Formula; Symmetry; Case; Theory; Remark; Result
LuCuSrSe3; Cmcm; -; PET-OMat-S (machine-learned potential); -; "polycrystalline shear modulus in the Voigt-Reuss-Hill approximation 18.25 GPa; Hill-averaged Young's modulus 48.83 GPa; ν (Hill average) 0.338; longitudinal acoustic velocity (polycrystalline average) 3.386 km/s; shear sound speed (polycrystalline) 1.677 km/s; Debye temperature derived from elastic moduli 194.2 K"
CsGdTe4; P4/nbm; -; HLE17; -; net magnetic moment μ 1.2 Bohr magnetons per atom
Mo4Al3; #139; Pb(Al) center (next to 8 Al and 6 Mo), 1 in 15; rev-vdW-DF2; doubtful: it includes the strain energy of another functional's geometry; substitution energy 2.0 eV
MgCd2S3; #71; Se(S) center (site 2 of 2), 1 in 15; r2SCAN+D3(BJ); -; substitution energy 0.4 eV
FeAg3F7; #65; Br(F) center (2-fold site), 3.57% Br; PBEsol+DMFT; not the ground state; "largest screened d-shell local moment in the paramagnetic phase 4.828 Bohr magnetons; maximum short-time (τ = 0) d-shell moment 4.844 Bohr magnetons"
SrPd2Al; #166; -; DFT-r2SCAN; -; volume per atom 22 A^3/atom
Mo4Cr3; #191; V(Cr)^{0} center, 28-atom cell, Cr-rich; PET-OMat-S (machine-learned potential); -; formation energy E_f 2.3 eV
TiBi2; #140; -; MACE-MPA-0 (machine-learned potential); -; "polycrystalline shear modulus in the Voigt-Reuss-Hill approximation 34.04 GPa; Hill-averaged Young's modulus 87.03 GPa; stiffness matrix element C11 117.4 GPa; stiffness matrix element C12 36.62 GPa; stiffness matrix element C13 39.80 GPa; stiffness matrix element C33 122.2 GPa"
fergusonite yttrium niobate; -; As(Nb) center, 1 in 4; DFT-HSE06; -; "lattice parameter a 7.293 Å; b 11.04 Å; cell parameter along the c axis 5.154 Å; mean distance between the dopant and its 4 nearest neighbours 1.704 Å; per-atom volume change ΔV/V0 -0.296 %"
LaCu2P2; P-3m1; -; DFT (LDA); -; electronic density of states near the Fermi level (within about 0.2 eV) 0.539 states/eV per atom
NbCoCuIn; #216; Ga(Co) center, 1 in 8; r2SCAN+rVV10; doubtful; substitution energy 1.1 eV
Y3Sc2AlN6; #12; (010) face, 4.9 Å film; PET-OMat-S (machine-learned potential); -; specific surface energy 2.4 J m-2
U2SbN2; #164; -; DFT-HSE06; -; largest local magnetic moment (spin contribution) 1.361 Bohr magnetons
CoAlSi; F-43m; -; DFT-HSE06; -; electronic density of states near the Fermi level (within about 0.4 eV) 0.491 states/eV per atom
Sc2InN3; Cmcm; (001) surface, 4.5 Å film; r2SCAN+D3(BJ)-ATM; -; CBM depth below vacuum 2.4 eV
TeSe2; #5; two-dimensional structure, 3 layers; r2SCAN+D3(BJ); -; cleaving energy 0.4 J m-2